Calculations on zinc-blende GaP (F-43m) with PBEsol yield an on-site force constant of Ga (in any direction) of 10.6 eV/Å².
With HSE06, we obtain for Ga on C's site in 4H-SiC (P63mc) (4H polytype, hexagonal (h) C site, charge +2, 3 unpaired electrons) (remark: its small supercell probably lowers the symmetry; from a small supercell, whose images affect the defect strongly) an on-site force constant of Ga (softest direction) of 15.5 eV/Å², an on-site force constant of Ga (intermediate direction) of 15.7 eV/Å² and an on-site force constant of Ga (stiffest direction) of 15.8 eV/Å².